Crystal, Symmetry, System, Theory, Remark, Separation of the neighboring fluorine atoms pulled apart most under tensile loading to 47.5% strain [Å], Separation of the neighboring fluorine atoms pulled apart most under tensile loading to 50% strain [Å], Separation of the neighboring fluorine atoms pulled apart most under tensile loading to 52.5% strain [Å], Separation of the neighboring fluorine atoms pulled apart most under tensile loading to 55% strain [Å], Separation of the neighboring fluorine atoms pulled apart most under tensile loading to 57.5% strain [Å]
BaF2, Fm-3m, "fluorite-type structure, in tension along [100], other stresses relaxed", r²SCAN, past the first instability in r2SCAN, 4.568, 4.646, 4.723, 4.801, 4.878